r2SCAN meta-GGA gives Hf_Sb in famatinite (Cu3SbS4) (site fraction 1/4) a lattice constant a of 5.365 Å, a lattice constant c of 10.73 Å, a mean distance from the doped site to its 4 nearest neighbours of 2.408 Å and a change in volume per atom of -0.351 %.

r2SCAN meta-GGA predicts that rhombohedral Cu3TeS3F (R3m) has a lattice constant a of 7.176 Å and a lattice constant c of 9.947 Å.